Simulation summary

According to r2SCAN on r2SCAN+rVV10 geometries, a surface Hf atom (bonded to 6 O and H; 1.2 Å below the adsorbate-free surface's top heavy atom) beside reacted B2H6 (split into BH2 (on Hf and O) and BH4 (on Hf)) on bare monoclinic HfO2(001) (coverage 0.95 per nm²) (remark: the surface is metastable, as it has a lower form; other products may be lower) has a Bader charge of Hf (ground state) of 2.60 e and a Bader charge of Hf (with the core hole, counting its charge) of 2.73 e.